Q: What does optB88-vdW//rev-vdW-DF2 give for C₂H₅ on Ru(0001) with 1.3 dmpd nm⁻² preadsorbed (1.59 nm² cell, dmpd: 2,4-dimethylpentadienyl) (remark: the same calculation in rev-vdW-DF2 missed its lab check on clean surfaces; the clean surface's cell may differ in width)?
A: The change in adsorption energy from the clean surface (positive if weaker) is 0.15 eV.

Task: estimate the LAK ΔSCF on r2SCAN geometries result for a Ga atom (neighbours O at 1.92, 1.95, 2.06 and 2.09 Å; H at 1.54 Å; nearest metal Ga at 3.02 Å; 1.54 Å from the defect) at an O vacancy holding one H (charge -1; as H on metal; the missing O was bonded to 3 Ga; nearest metals Ga at 1.6 Å, Ga at 1.7 Å, Ga at 2.1 Å, Ga at 3.2 Å and Ga at 3.6 Å) in amorphous ternary oxide containing gallium and zinc in a mole ratio of 5 to 1 (remark: not checked against measurements; a learned potential made the glass; metals trap two of the electrons; without the cell's charged background, about 0.2 eV higher per unit of positive charge).
Answer: core-level Ga 2p binding-energy shift (relative to its element's mean in the defect-free film) -0.38 eV

Q: What does RPBE//rev-vdW-DF2 give for the CHCHCH* fragmentation step giving C₂H₂* + CH* on an Co(0001) slab (remark: not checked against measurements)?
A: The reaction energy (each species adsorbed separately) is -0.24 eV.

Task: estimate the r2SCAN+rVV10 result for a 3-atom Re cluster on the bare m-HfO₂(1̄11) surface (remark: this method missed its lab check; reactions weren't searched for, so a lower one may exist).
Answer: energy of a form that breaks surface bonds, relative to the lowest intact form -0.29 eV

Q: What does r2SCAN ΔSCF on HSE06 geometries give for a Hf atom (bonded to 6 O at 1.99 to 2.31 Å; 5.5 Å from the defect's centre; 1.4 Å into the orthorhombic Hf0.5Zr0.5O2 from the interface) at an O vacancy with added 2 H (charge +4; 0.4 Å into the amorphous SiO2 from the interface) in a stack of layer of (100)-oriented o-Hf₀.₅Zr₀.₅O₂ with an amorphous SiO₂ underlayer (remark: atoms' shifts narrowly missed their lab check; one small model of the interface; the alloy is an ordered stand-in; the passivant doesn't stay bonded at the defect; the frozen core made Hf's shifts 21% too large in test molecules)?
A: The core-level Hf 4f binding-energy shift (relative to the same atom without the defect) is 0.95 eV.

Task: estimate the r2SCAN result for a Ga atom (bonded to 4 O at 1.80 to 1.88 Å) (the lower in coupling of 2 such) in amorphous In-Ga oxide (In:Ga = 1:5) (defect-free, quenched sample 4) (remark: such values missed their lab check; a learned potential made the glass).
Answer: quadrupole coupling C_Q of ⁷¹Ga 14.2 MHz and field-gradient asymmetry η 0.79

Q: What does r2SCAN+rVV10 give for the reaction O-Fe(C5H5)* + O3 → O-Fe(C5H5O3)* (oxidant's insertion; following O-H* + FeCp2 → O-Fe(C5H5)* + CpH; the grafted Fe is bonded to one O and one OH of the surface) on α-cristobalite SiO₂(101) terminated by 4.9 non-geminal single silanol groups per nm² (1.63 nm² cell)?
A: The length of the new C-O bond in the product (shorter of two) is 1.44 Å and the length of the new C-O bond in the product (longer of two) is 1.45 Å.

Q: What does HSE06 on r2SCAN+rVV10 geometries give for Ti-substituted Pca2₁ Hf₀.₇₅Zr₀.₂₅O₂, 3.12% of cation sites (stress-free, one quasi-random Hf23Zr8TiO64 cell, uniform polarization reversal with the polar and spacer layers swapping roles) (remark: not checked against measurements; may be too low, as this method's own top may lie elsewhere; another path to the same state is lower)?
A: The switching barrier is 38.2 meV per formula unit.

Q: What does r2SCAN ΔSCF on HSE06 geometries give for a Si atom (bonded to 3 O at 1.61 to 1.63 Å and 1 Si at 2.38 Å; 1.3 Å from the defect's centre; 2.3 Å into the amorphous SiO2 from the SiO2/HfO2 interface nearest the channel's upper face) at an O vacancy (charge 0; 2.1 Å into the amorphous SiO2 from the SiO2/HfO2 interface nearest the channel's upper face) in a stack of HfO2/SiO2 on Si(001) (remark: atoms' shifts narrowly missed their lab check; one small model of the interface; the frozen core made Si's shifts 12% too large in test molecules)?
A: The core-level Si 2p binding-energy shift (relative to the same atom without the defect) is -0.64 eV.

Task: estimate the r2SCAN result for an O atom (bonded to 4 In at 2.15 to 2.22 Å) in amorphous ternary oxide containing indium and zinc in a mole ratio of 5 to 1 (defect-free, quenched sample 5) (remark: such values missed their lab check; a learned potential made the glass).
Answer: quadrupole coupling C_Q of ¹⁷O -2.74 MHz and field-gradient asymmetry η 0.73

Q: What does rev-vdW-DF2 give for the band of the skeletal bend at Si bonded to C, two O and Si (mixed with the skeletal bend at CH2 bonded to two C; the lower in wavenumber of 2 such; one mode per cell) at the reacting site after the step Si-H* + Si(nPr)(OMe)3 → Si-Si(nPr)(OMe)2* + MeOH on H/Si(100)-(2×1) at 1 ML coverage (one H on each dimerized Si) (1.2 nm² cell) (remark: not checked against measurements; the product may have lower forms; less sure, as it couples to atoms that were held)?
A: The infrared intensity (per cell, field normal to the surface) is 0.0 km/mol.

Task: estimate the binary-encounter-Bethe (BEB) theory on Hartree-Fock orbitals with an ωB97M-V threshold result for gaseous ZnEt2(AsH3) (name: (arsine)diethylzinc) (remark: this method missed its lab check).
Answer: peak total electron-impact ionization cross section 19.5 Å²

Q: What does PBEsol at r2SCAN's lattice give for the B_Mg-Sc_Mg complex in rock-salt MgO (charge +2, Cs symmetry, local vibrational mode: the highest of 4) (remark: its lab check passed, but had no case like this)?
A: The harmonic wavenumber is 1139 cm-1.

Q: What does rev-vdW-DF2 give for the surface reaction MoF₅_ads → MoF₄_ads + F_ads on Mo(110) with 10.7 × 10¹⁴ cm⁻² of preadsorbed CO (1.12 nm² cell)?
A: The Mo-F distance in the transition state (breaking bond) is 2.81 Å, the magnitude of the transition state's imaginary frequency (rigid slab) is 40 cm-1, the net Bader charge on the adsorbate in the transition state is -0.25 e and the zero-point correction to the forward barrier is 0.00 eV.

Q: What does r2SCAN on HSE06 geometries give for Rh on Si's site in 4H-SiC (P63mc) (4H polytype, charge 0, spin 1/2, on the hexagonal site of Si, about Cs symmetry, nucleus: Si with 4 C at 1.86 to 1.88 Å, 3.12 Å from the atom with the most spin) (remark: the isotropic part lacks core polarization)?
A: The isotropic ²⁹Si hyperfine coupling a is -19.8 MHz and the axial ²⁹Si hyperfine coupling b (A∥ = a + 2b) is -1.55 MHz.

Task: estimate the r2SCAN on r2SCAN+rVV10 geometries result for 2H-MoSe2 (P63/mmc) with P on 1% of the Se sites (3.2×10²⁰ cm⁻³) (bulk layered crystal, periodic array of neutral dopants, at the undoped r2SCAN+rVV10 lattice, no spin-orbit coupling) (remark: not checked against measurements).
Answer: Fermi level below the valence band edge (undoped host with as many holes in rigid bands) 0.180 eV and density of states at the Fermi level (undoped host with as many holes in rigid bands) 2.7e+21 per eV per cm³

Task: estimate the r2SCAN result for Re_Ti in TiB₂ (P6/mmm).
Answer: Bader charge of Re 0.60 e, magnetic moment of Re 0 μB, relaxation volume -1.0 Å³, shortest Re-B distance 2.39 Å and shortest Re-Ti distance 3.02 Å

Task: estimate the r2SCAN result for the Cl-O pair (Cl off-centre on a vacant Ir site and O off-centre on a vacant Ir site) in Ir (Fm-3m) (108-site supercell, 2.23 Å apart, on lattice sites 2.72 Å apart, sharing no host neighbours, Cl beside 4 Ir, O beside 2 Ir).
Answer: shortest O-Ir distance 1.94 Å and displacement of O off the lattice site 1.21 Å

Q: What does LDA give for rock salt AlN with Mg on 16.7% of the cation sites and Sn on 16.7% of the cation sites (stress-free, one quasi-random Al32Mg8Sn8N48 cell) (remark: not checked against measurements)?
A: The lattice constant a is 4.163 Å.

Q: What does PBE0-D3(BJ) on r2SCAN+rVV10 geometries give for one CO molecule in a-GeSe₂ (at one cell's lowest site, centred 3.29 Å from the nearest atom of the undisturbed glass, closest contact C to Se 3.41 Å) (remark: not checked against measurements; a learned potential made the glass)?
A: The solution energy (from the free gas, negative if bound) is -0.30 eV.

Task: estimate the PBEsol on HSE06 geometries result for interstitial H (charge +1; 2.4 Å into the GaN from the interface at the Ga face (0001) of GaN; nearest its centre are H at 0.0 Å, N at 1.0 Å and Ga at 2.0 Å) in a stack of commensurately strained Al₀.₂₅Ga₀.₇₅N on (0001) GaN (remark: atoms' shifts narrowly missed their lab check; one small model of the interface; the alloy is an ordered stand-in).
Answer: initial-state N 1s binding-energy shift caused by the defect (one atom 1.0 Å from the defect's centre) 0.70 eV, initial-state Ga 2p binding-energy shift caused by the defect (one atom 2.0 Å from the defect's centre) 1.19 eV, initial-state Ga 2p binding-energy shift caused by the defect (mean over 3 atoms 2.4 Å from the defect's centre) 0.36 eV, initial-state N 1s binding-energy shift caused by the defect (mean over 2 atoms 2.6 Å from the defect's centre) 0.56 eV, initial-state N 1s binding-energy shift caused by the defect (one atom 2.7 Å from the defect's centre) 0.55 eV and initial-state N 1s binding-energy shift caused by the defect (mean over 2 atoms 3.2 Å from the defect's centre) 0.31 eV

Q: What does HSE06 on r2SCAN geometries give for an O atom (bonded to 2 Ga and 1 Zn; 2.79 Å from the defect) at interstitial H (charge -1; as a hydroxyl; nearest metals Zn at 2.4 Å, Zn at 2.4 Å, Ga at 2.8 Å, In at 2.9 Å and Ga at 3.0 Å) in amorphous In-Ga-Zn oxide (In:Ga:Zn = 2:1:1) (remark: such values missed their lab check; a learned potential made the glass; it may ionize in a larger cell; metals trap two of the electrons, and in HSE06 such forms are almost never as stable as charge +1)?
A: The quadrupole coupling C_Q of ¹⁷O is 4.93 MHz.

Q: What does optB86b-vdW on r2SCAN geometries give for Re_Ti in TiAlN₂ (I4₁/amd) (an ordered alloy) (remark: not checked against measurements)?
A: The solution energy (against bulk Re and bulk Ti) is 4.06 eV.

Task: estimate the r2SCAN result for vacancy-assisted K migration in VN (P6̄m2) (on V's site, paired with a vacancy of V) (remark: not checked against measurements; a structure wasn't relaxed in its final electronic state; activation energies built on it missed their lab check).
Answer: migration barrier (within the (001) plane) 2.82 eV, upper bound on the migration barrier (in all three dimensions) 3.07 eV and top of the highest hop in which the guest moves (above the lowest guest-vacancy pair) 0.44 eV

Q: What does LAK with a full core hole on r2SCAN geometries give for an O atom (neighbours In at 2.02 Å (which has 5 O), In at 2.03 Å (6 O), Zn at 2.09 Å (5 O); 3.99 Å from the defect) at an O vacancy (charge +2; the missing O was bonded to 4 In; nearest metals In at 2.0 Å, In at 2.6 Å, In at 2.6 Å, In at 2.7 Å and In at 3.6 Å) in amorphous In-Ga-Zn oxide (In:Ga:Zn = 4:1:1) (1 eV broadening, energy scale calibrated to ZnO's measured peak) (remark: not checked against measurements; a learned potential made the glass; includes a lasting rearrangement of the glass)?
A: The peak cross-section of the O K-edge absorption (1st of 4 peaks) is 0.79 Mb, the peak cross-section of the O K-edge absorption (2nd of 4 peaks) is 0.71 Mb, the peak cross-section of the O K-edge absorption (3rd of 4 peaks) is 0.65 Mb and the peak cross-section of the O K-edge absorption (4th of 4 peaks) is 0.41 Mb.

Task: estimate the HISS result for a Ge dangling bond (backed by two Si and one Ge) with added F near the interface of SiO2 on relaxed Si0.5Ge0.5(001) (0.9 Å into the Si0.5Ge0.5 from interface 1) (remark: one site in one model; one charge is only metastable; a lower structure may be missing; the passivant doesn't stay bonded at the defect; the defect moves or rebonds away from this site; the same calculation in HSE06 missed its lab check).
Answer: transition level above valence band of Si0.5Ge0.5 (0/-1) 1.83 eV, transition level above valence band of Si0.5Ge0.5 (0/-2) 1.68 eV and transition level above valence band of Si0.5Ge0.5 (-1/-2) 1.53 eV

Q: What does PBEsol give for randomly placed W atoms on Ta sites in Ta (Im3̄m) (6.0 per 100 lattice sites)?
A: The density is 17.3 g/cm³ and the volume change from the perfect crystal with as many sites (uncertain by 0.5 points or more) is -0.9 %.

Task: estimate the RPBE//rev-vdW-DF2 result for AlCl₃ on Al-terminated θ-CuAl₂(001) with 6.8 preadsorbed I atoms per nm² (1.46 nm² cell) (remark: the same calculation in rev-vdW-DF2 missed its lab check on clean surfaces; the surface itself rearranges).
Answer: adsorption energy (negative if bound) -0.05 eV

Task: estimate the r2SCAN ΔSCF result for the N_O-Si_Al complex in α-Al₂O₃ (R3̄c) (charge -2, atom: N with 1 Si at 1.69 Å and 3 Al at 1.88 to 1.96 Å, part of the defect) (remark: such values missed their lab check).
Answer: core-level N 1s binding-energy shift (relative to N on O's site at charge -1) 0.63 eV, initial-state part of the N 1s shift (relative to N on O's site at charge -1) 0.79 eV and final-state (screening) part of the N 1s shift (relative to N on O's site at charge -1) -0.16 eV

Q: What does r2SCAN ΔSCF give for the Si_Hf-Ta_Hf complex in ordered Hf₀.₅Zr₀.₅O₂ (Pc) (polar orthorhombic phase, Hf and Zr in alternate (001) planes, charge -1, atom: Ta with 7 O at 1.93 to 2.19 Å, part of the defect) (remark: such values missed their lab check, which had only other elements; the frozen core may make Ta's shifts 10 to 20% too large)?
A: The initial-state part of the Ta 4f shift (relative to Ta on Hf's site at charge +1) is -0.87 eV.

Task: estimate the r2SCAN ΔSCF result for a Ta atom (bonded to 4 O at 1.72 to 1.94 Å; 3.0 Å into the amorphous Ta2O5 from the electrode's outer plane) in a stack of TiN(001)/a-Ta₂O₅/TiN(001) stack (remark: atoms' shifts narrowly missed their lab check; one small model of the interface; a final state screened by an electron from the metal, up to 1 eV under the poorly screened one; the oxide's binding energies are probably too high).
Answer: difference of the Ta 4f binding energy from that of gaseous TaF5 (the solid's counted from the Fermi level, and the gas's from the vacuum level) -10.40 eV

Q: What does DD-r2SCAN + one-dimensional multiphonon theory with HSE06 coupling give for As_Ga in zinc-blende GaP (F4̄3m) (net spin 0 μB at charge +2 and 1 μB at charge +1) (remark: the same atoms are lower as another defect; other routes probably dominate; depends on where the coupling is taken; such values missed their lab check badly, and real capture can be far faster)?
A: The direct multiphonon capture cross-section at 300 K (hole capture at charge +1) is 3.3e-21 cm².